Relaxed structures from a DFT study of dicobalt hexacarbonyl tert-butylacetylene adsorbed on Si(100)-(2×1), with one H on each dimer atom

They can include metastable forms and reference structures, such as a clean host or a free molecule. Learned potentials proposed many of the starting structures, and made any amorphous part.

A slab (C12Co2H58O6Si112), relaxed in r2SCAN+rVV10 with the first 64 atoms held:
190
Lattice="15.3747 0 0 0 15.3747 0 0 0 34" pbc="T T F"
H 1.139 0 5.006
H 2.704 0 5.006
H 4.983 0 5.006
H 6.548 0 5.006
H 8.827 0 5.006
H 10.392 0 5.006
H 12.671 0 5.006
H 14.235 0 5.006
H 1.137 3.844 5
H 2.707 3.844 5
H 4.98 3.844 5
H 6.551 3.844 5
H 8.824 3.844 5
H 10.395 3.844 5
H 12.668 3.844 5
H 14.238 3.844 5
H 1.139 7.687 5.006
H 2.704 7.687 5.006
H 4.983 7.687 5.006
H 6.548 7.687 5.006
H 8.827 7.687 5.006
H 10.392 7.687 5.006
H 12.671 7.687 5.006
H 14.235 7.687 5.006
H 1.137 11.531 5
H 2.707 11.531 5
H 4.98 11.531 5
H 6.551 11.531 5
H 8.824 11.531 5
H 10.395 11.531 5
H 12.668 11.531 5
H 14.238 11.531 5
Si 0 0 5.928
Si 3.844 0 5.928
Si 7.687 0 5.928
Si 11.531 0 5.928
Si 0 3.844 5.928
Si 3.844 3.844 5.928
Si 7.687 3.844 5.928
Si 11.531 3.844 5.928
Si 0 7.687 5.928
Si 3.844 7.687 5.928
Si 7.687 7.687 5.928
Si 11.531 7.687 5.928
Si 0 11.531 5.928
Si 3.844 11.531 5.928
Si 7.687 11.531 5.928
Si 11.531 11.531 5.928
Si 0 1.922 7.287
Si 3.844 1.922 7.287
Si 7.687 1.922 7.287
Si 11.531 1.922 7.287
Si 0 5.766 7.287
Si 3.844 5.766 7.287
Si 7.687 5.766 7.287
Si 11.531 5.766 7.287
Si 0 9.609 7.287
Si 3.844 9.609 7.287
Si 7.687 9.609 7.287
Si 11.531 9.609 7.287
Si 0 13.453 7.287
Si 3.844 13.453 7.287
Si 7.687 13.453 7.287
Si 11.531 13.453 7.287
Si 1.922 1.956 8.644
Si 5.766 1.956 8.645
Si 9.609 1.956 8.645
Si 13.452 1.956 8.644
Si 1.922 5.731 8.643
Si 5.766 5.732 8.644
Si 9.609 5.733 8.646
Si 13.452 5.733 8.644
Si 1.922 9.641 8.643
Si 5.766 9.642 8.644
Si 9.609 9.642 8.645
Si 13.452 9.642 8.644
Si 1.922 13.421 8.643
Si 5.766 13.421 8.644
Si 9.609 13.42 8.645
Si 13.452 13.42 8.643
Si 1.922 0.001 9.918
Si 5.766 0.002 9.918
Si 9.61 0.001 9.918
Si 13.45 0 9.916
Si 1.92 7.686 9.916
Si 5.768 7.686 9.917
Si 9.608 7.688 9.921
Si 13.451 7.687 9.918
Si 1.922 3.844 10.087
Si 5.766 3.844 10.088
Si 9.609 3.845 10.088
Si 13.451 3.845 10.086
Si 1.92 11.532 10.082
Si 5.768 11.532 10.084
Si 9.61 11.531 10.086
Si 13.45 11.531 10.085
Si 3.844 0.006 11.234
Si 7.689 0.001 11.233
Si 11.531 0 11.236
Si 15.372 0 11.229
Si 3.843 7.682 11.227
Si 7.686 7.689 11.239
Si 11.531 7.688 11.237
Si 15.373 7.686 11.233
Si -0.001 3.845 11.487
Si 3.844 3.843 11.49
Si 7.687 3.845 11.491
Si 11.531 3.844 11.491
Si -0.001 11.53 11.483
Si 3.844 11.532 11.479
Si 7.688 11.53 11.488
Si 11.531 11.531 11.49
Si 3.843 1.814 12.735
Si 7.687 1.812 12.729
Si 11.53 1.812 12.731
Si 15.373 1.812 12.722
Si 0 5.876 12.729
Si 3.842 5.876 12.729
Si 7.686 5.876 12.732
Si 11.53 5.876 12.731
Si 3.843 9.499 12.711
Si 7.687 9.502 12.733
Si 11.529 9.5 12.731
Si 15.373 9.501 12.724
Si 3.847 13.563 12.719
Si 7.691 13.562 12.725
Si 11.53 13.562 12.731
Si 15.371 13.561 12.72
Si 1.916 1.209 13.949
Si 13.455 1.204 13.947
Si 1.922 6.485 13.95
Si 13.453 6.485 13.949
Si 1.925 8.892 13.93
Si 5.757 8.892 13.939
Si 13.454 8.894 13.949
Si 1.921 14.176 13.928
Si 5.769 14.171 13.939
Si 13.455 14.169 13.948
Si 5.767 1.205 13.953
Si 9.608 1.202 13.951
Si 5.762 6.485 13.95
Si 9.608 6.485 13.952
Si 9.609 8.894 13.955
Si 9.609 14.168 13.953
H 1.895 1.746 15.339
H 5.777 1.738 15.347
H 9.607 1.739 15.344
H 13.459 1.738 15.341
H 9.609 5.948 15.345
H 1.921 5.955 15.345
H 5.759 5.956 15.347
H 13.454 5.951 15.344
H 1.938 9.442 15.313
H 5.725 9.434 15.327
H 9.611 9.43 15.348
H 13.459 9.431 15.343
H 1.925 13.619 15.313
H 5.764 13.621 15.327
H 9.606 13.63 15.345
H 13.462 13.632 15.342
H 3.808 11.89 15.926
H 0.827 11.469 16.388
O 3.66 0.183 17.038
C 3.776 11.895 17.006
H 1.14 13.829 17.317
H 1.033 10.06 17.441
C 0.697 11.098 17.407
O 3.311 8.157 17.458
O 7.206 10.185 17.629
H 15.006 11.117 17.648
C 3.962 14.593 17.576
C 3.728 9.16 17.818
C 6.116 10.373 17.913
O 7.34 13.438 17.886
C 2.93 11.925 18.047
C 6.22 13.303 18.066
C 0.966 13.415 18.311
Co 4.414 10.671 18.369
C 1.47 11.967 18.409
Co 4.47 13.114 18.354
H 15.267 13.438 18.506
H 1.462 14.053 19.044
C 1.232 11.451 19.828
H 1.515 10.401 19.915
C 4.356 10.448 20.137
H 0.174 11.541 20.081
C 4.211 13.491 20.079
H 1.804 12.023 20.56
O 4.017 13.745 21.175
O 4.322 10.32 21.271

A slab (C12Co2H58O6Si112), relaxed in r2SCAN+rVV10 with the first 64 atoms held:
190
Lattice="15.3747 0 0 0 15.3747 0 0 0 34" pbc="T T F"
H 1.139 0 5.006
H 2.704 0 5.006
H 4.983 0 5.006
H 6.548 0 5.006
H 8.827 0 5.006
H 10.392 0 5.006
H 12.671 0 5.006
H 14.235 0 5.006
H 1.137 3.844 5
H 2.707 3.844 5
H 4.98 3.844 5
H 6.551 3.844 5
H 8.824 3.844 5
H 10.395 3.844 5
H 12.668 3.844 5
H 14.238 3.844 5
H 1.139 7.687 5.006
H 2.704 7.687 5.006
H 4.983 7.687 5.006
H 6.548 7.687 5.006
H 8.827 7.687 5.006
H 10.392 7.687 5.006
H 12.671 7.687 5.006
H 14.235 7.687 5.006
H 1.137 11.531 5
H 2.707 11.531 5
H 4.98 11.531 5
H 6.551 11.531 5
H 8.824 11.531 5
H 10.395 11.531 5
H 12.668 11.531 5
H 14.238 11.531 5
Si 0 0 5.928
Si 3.844 0 5.928
Si 7.687 0 5.928
Si 11.531 0 5.928
Si 0 3.844 5.928
Si 3.844 3.844 5.928
Si 7.687 3.844 5.928
Si 11.531 3.844 5.928
Si 0 7.687 5.928
Si 3.844 7.687 5.928
Si 7.687 7.687 5.928
Si 11.531 7.687 5.928
Si 0 11.531 5.928
Si 3.844 11.531 5.928
Si 7.687 11.531 5.928
Si 11.531 11.531 5.928
Si 0 1.922 7.287
Si 3.844 1.922 7.287
Si 7.687 1.922 7.287
Si 11.531 1.922 7.287
Si 0 5.766 7.287
Si 3.844 5.766 7.287
Si 7.687 5.766 7.287
Si 11.531 5.766 7.287
Si 0 9.609 7.287
Si 3.844 9.609 7.287
Si 7.687 9.609 7.287
Si 11.531 9.609 7.287
Si 0 13.453 7.287
Si 3.844 13.453 7.287
Si 7.687 13.453 7.287
Si 11.531 13.453 7.287
Si 1.922 1.955 8.646
Si 5.765 1.956 8.645
Si 9.609 1.957 8.644
Si 13.453 1.957 8.644
Si 1.922 5.732 8.645
Si 5.765 5.732 8.645
Si 9.609 5.732 8.645
Si 13.453 5.731 8.644
Si 1.923 9.642 8.644
Si 5.765 9.642 8.644
Si 9.609 9.641 8.643
Si 13.453 9.641 8.643
Si 1.922 13.421 8.645
Si 5.765 13.421 8.644
Si 9.609 13.421 8.643
Si 13.453 13.421 8.643
Si 1.922 0 9.92
Si 5.764 0.001 9.919
Si 9.607 0.002 9.916
Si 13.455 0.002 9.917
Si 1.924 7.687 9.919
Si 5.764 7.687 9.918
Si 9.61 7.687 9.919
Si 13.456 7.686 9.917
Si 1.922 3.843 10.089
Si 5.766 3.844 10.089
Si 9.61 3.844 10.089
Si 13.453 3.844 10.089
Si 1.924 11.531 10.085
Si 5.763 11.532 10.085
Si 9.608 11.531 10.081
Si 13.456 11.531 10.081
Si 0 0 11.236
Si 3.844 0 11.238
Si 7.686 0.001 11.235
Si 11.531 0.005 11.228
Si 0.002 7.686 11.234
Si 3.845 7.688 11.237
Si 7.686 7.687 11.232
Si 11.534 7.682 11.232
Si -0.001 3.843 11.492
Si 3.844 3.844 11.492
Si 7.688 3.844 11.491
Si 11.532 3.845 11.493
Si 0.002 11.531 11.485
Si 3.844 11.532 11.49
Si 7.686 11.533 11.482
Si 11.532 11.531 11.476
Si -0.002 1.81 12.733
Si 3.843 1.811 12.732
Si 7.688 1.812 12.731
Si 11.531 1.811 12.73
Si -0.001 5.877 12.73
Si 3.844 5.876 12.732
Si 7.689 5.878 12.729
Si 11.532 5.877 12.737
Si 0.004 9.501 12.724
Si 3.844 9.501 12.732
Si 7.685 9.504 12.72
Si 11.538 9.502 12.715
Si 0.001 13.56 12.726
Si 3.842 13.562 12.732
Si 7.685 13.561 12.726
Si 11.53 13.562 12.71
Si 5.769 8.895 13.95
Si 9.613 8.896 13.925
Si 13.456 8.896 13.94
Si 9.613 14.169 13.933
Si 13.447 14.162 13.935
Si 1.921 1.201 13.952
Si 5.766 1.202 13.951
Si 9.61 1.203 13.951
Si 13.45 1.196 13.952
Si 1.921 6.486 13.95
Si 5.768 6.486 13.95
Si 9.608 6.487 13.954
Si 13.455 6.487 13.956
Si 1.921 8.894 13.952
Si 1.919 14.167 13.954
Si 5.766 14.168 13.951
H 1.921 1.738 15.345
H 5.768 1.737 15.345
H 9.611 1.732 15.346
H 13.448 1.724 15.348
H 1.921 5.95 15.344
H 5.77 5.952 15.345
H 9.597 5.958 15.348
H 13.463 5.954 15.349
H 1.917 9.432 15.344
H 5.776 9.434 15.343
H 9.624 9.463 15.303
H 13.454 9.453 15.325
H 1.917 13.629 15.346
H 5.771 13.63 15.344
H 9.627 13.616 15.316
H 13.425 13.604 15.318
H 11.276 11.545 15.938
H 8.254 11.51 16.255
O 11.454 7.768 17.007
C 11.201 11.481 17.014
H 8.778 9.195 17.22
C 8.04 11.867 17.265
H 8.258 12.936 17.306
C 11.647 8.764 17.537
H 6.974 11.731 17.46
O 10.159 15.086 17.744
O 14.858 10.402 17.832
O 14.344 13.649 17.919
C 13.735 10.35 18.037
C 10.322 11.297 18.011
C 10.731 14.133 18.015
C 13.283 13.272 18.114
C 8.521 9.595 18.202
Co 11.978 10.284 18.336
C 8.861 11.09 18.306
H 7.448 9.459 18.353
Co 11.626 12.7 18.468
H 9.051 9.019 18.962
C 8.507 11.578 19.711
H 8.668 12.653 19.805
H 7.456 11.37 19.922
C 11.749 9.816 20.041
C 11.493 12.811 20.24
H 9.11 11.072 20.468
O 11.575 9.503 21.126
O 11.415 12.876 21.378
